Sn_W-V_Se defect pair in a free-standing 2H-WSe$_2$ monolayer by dielectric-dependent range-separated hybrid r²SCAN (remark: such values missed their lab check) -> (0/+) thermodynamic transition level above the valence band edge 0.41 eV, (0/+) thermodynamic transition level below the conduction band edge 2.17 eV, CTL (+1/0) w.r.t. vacuum -5.36 eV, (−/0) thermodynamic transition level above the valence band edge 1.28 eV, (−/0) thermodynamic transition level below the conduction band edge 1.30 eV, CTL (0/-1) w.r.t. vacuum -4.49 eV
In-Ga-O in the amorphous phase (In:Ga at. ratio 1:2), In atom (neighbours O at 2.03, 2.04, 2.20, 2.22 and 2.30 Å; H at 2.19 Å; nearest metal Ga at 3.07 Å; 2.19 Å from the defect) at an O vacancy holding two H (charge +1; as two H on metals; the missing O was bonded to 1 In and 2 Ga; nearest metals Ga at 1.8 Å, In at 2.4 Å, In at 3.1 Å, Ga at 3.3 Å and Ga at 3.4 Å) by DFT-r2SCAN (remark: a learned potential made the glass; this form is never the stable one in HSE06) -> s-projected atomic spin population (PAW sphere) -0.003 electrons, atomic p spin population (PAW sphere) -0.001 electrons, spin-up minus spin-down d occupation in the atom's PAW sphere 0.003 electrons
α-quartz SiO2 (P3221), Zr on Si's site next to interstitial O, charge 0, atom: O with 1 O at 1.52 Å, 1 Si at 1.68 Å and 1 Zr at 2.17 Å, bonded to the defect's own O by PBEsol ΔSCF on r²SCAN geometries (remark: such values missed their lab check; less sure, as charge may have moved towards the hole) -> E$_B$(O 1s) − E$_B$(O 1s, perfect crystal) 1.41 eV
polar orthorhombic (Pca21) ZrO2 with Y on 6.25% of the cation sites and compensating vacancies on 1.56% of the O sites, stress-free, one quasi-random Zr30Y2O63 cell, uniform polarization reversal with the polar and spacer layers swapping roles by DFT (LDA) (remark: the same calculation in r2SCAN+rVV10 missed its lab check; real films switch at far lower fields) -> E$_c$ (intrinsic, max. path slope, forward) 8.9 MV/cm, intrinsic switching field from the maximum slope of the energy path, backward 7.1 MV/cm
borosilicate glass with four B to 15 Si (modelled as Si30B8O72), reaction Si-O + HF → Si-F + H-O of one molecule with one Si-O bond, at one 1.63 Å bond picked for a low transition state, with the attacked Si bonded to 4 O, and the leaving O to 2 Si at an angle of 133° to the bond, with the molecule beside it, before it reacts by r²SCAN+rVV10 (remark: the glass is a bond-switching model) -> internuclear distance r between the attacked silicon and the leaving oxygen 1.63 Å, interatomic distance from the attacked Si center to the F of the reacting molecule 3.16 Å, distance of the transferred hydrogen atom from the molecule's fluorine atom 0.95 Å, distance between the leaving O and the transferred H 3.03 Å
rock-salt ZrC (Fm-3m), r2SCAN structure by DFT-r2SCAN -> areal ballistic conductance for transport normal to the (001) plane 0.219 ×10¹⁵ S/m², areal ballistic conductance for transport normal to the (110) plane 0.231 ×10¹⁵ S/m², areal ballistic conductance for transport normal to the (111) plane 0.241 ×10¹⁵ S/m²
bare Pt(111), reaction HfCp2Me2 → Hf(C5H5)2Me* + Me* (HfCp2Me2 = bis(cyclopentadienyl)dimethylhafnium), 1.07 nm² cell by optB88-vdW//r²SCAN+rVV10 (remark: r2SCAN+rVV10 missed its lab check on barriers; a lower path may exist; its electronic state is in doubt) -> E$_{TS}$ − E(separated reactants) -1.36 eV
the gas-phase dissociative electron attachment e⁻ + Al(NEt2)2 → Al(NEt2) + NEt2⁻ by r²SCAN-D4//ωB97X-D3(BJ) (remark: not checked against measurements) -> 0 K thermochemical threshold energy 1.42 eV
amorphous InGaZnO4 of low density (4.75 g/cm³), Zn atom (bonded to 4 O; 3.86 Å from the defect) at an O vacancy holding one H (charge -1; as H on metal; the missing O was bonded to 2 In and 1 Zn; nearest metals Zn at 1.8 Å, In at 2.3 Å, In at 2.3 Å, Ga at 3.2 Å and Ga at 3.7 Å) by DFT-r2SCAN (remark: not checked against measurements; a learned potential made the glass; metals trap two of the electrons, and in HSE06 such forms are almost never as stable as charge +1; without the cell's charged background, about 0.2 eV higher per unit of positive charge; with the core hole its sign may differ) -> initial-state ΔBE(Zn 1s) vs. the Zn mean in the defect-free film -1.03 eV, initial-state contribution to the Zn 1s binding energy shift, referenced to the same atom with no defect present -0.26 eV
Ir (Fm-3m), open step along [11-2] on the (111) surface, unreconstructed, one layer high, from the vicinal (354) surface with terraces 10.8 Å wide, for the Ir atom with 8 neighbours within 3.25 Å by DFT-PBEsol -> outward relaxation perpendicular to the vicinal surface relative to the bulk-terminated position -0.11 Å, mean bond strain with respect to the bulk crystal -1.5 %, centre of the occupied d band (ε$_d$ − E$_F$) -3.08 eV
pristine wurtzite ZnO(10$\bar{1}$0), surface O atom (bonded to 2 Zn, and to Hf of the adsorbate; 0.2 Å below the adsorbate-free surface's top heavy atom) beside the adsorbed product of the step Hf(NMe2)3* → Hf(NMe2)2* + NMe2* (earlier: Hf(NMe2)4 dissociates at its bond to NMe2), θ = 0.75 nm⁻² by HSE06 ΔSCF on r²SCAN+rVV10 geometries (remark: its lab check passed, but had no case like this; the product may have lower forms) -> O 1s BE (vs. E$_{vac}$ of the adsorbate-free surface, one-point calibration to experiment) 535.67 eV, ΔBE(O 1s) vs. the substrate peak 0.30 eV
Al$_3$O$_3$N in the amorphous state, one H2O molecule by r²SCAN on r²SCAN+rVV10 geometries (remark: not checked against measurements; a learned potential made the glass; for the intact gas, which may also react with the glass) -> solution energy at the most stable site (relative to the free gas, negative if bound, median of 5 cells) 0.04 eV